Simulation summary

We ran r2SCAN ΔSCF on a Zn atom (with a share of the trapped electrons; neighbours O at 1.99, 2.00 and 2.44 Å; nearest metal Zn at 2.41 Å; 1.46 Å from the defect) at an O vacancy with one H 2.9 Å away (charge -1; as H on metal; the missing O was bonded to 1 In and 3 Zn; the metals nearest to the vacant site are Zn at 1.5 Å, Zn at 1.6 Å, Zn at 1.9 Å, In at 2.7 Å and In at 2.9 Å) in In-Zn-O in the amorphous phase (In:Zn at. ratio 1:2) (remark: not checked against measurements; a learned potential made the glass; metals trap two of the electrons, and in HSE06 such forms are almost never as stable as charge +1; without the cell's charged background, about 0.2 eV higher per unit of positive charge) and found that its core-level Zn 2p binding-energy shift (relative to its element's mean in the defect-free film) is 0.78 eV.

We ran DD-r2SCAN on the germanium–carbon complex (GeIn–CO) in cubic diindium trioxide (in its lowest form at each charge) (remark: not checked against measurements) and found that its relaxation volume (charge +3, Fermi level at the valence band top) is 9.4 Å³, its relaxation volume (charge +3, Fermi level at the conduction band bottom) is 26.5 Å³, its slope of the formation energy with tensile biaxial strain in the (001) plane (charge +3, Fermi level at the valence band top, minimum over orientations) is -131 meV/%, its slope of the formation energy with tensile biaxial strain in the (001) plane (charge +3, Fermi level at the valence band top, maximum over orientations) is -65 meV/%, its slope of the formation energy with tensile strain under uniaxial stress along [110] (charge +3, Fermi level at the valence band top, minimum over orientations) is -138 meV/% and its slope of the formation energy with tensile strain under uniaxial stress along [110] (charge +3, Fermi level at the valence band top, maximum over orientations) is 94 meV/%.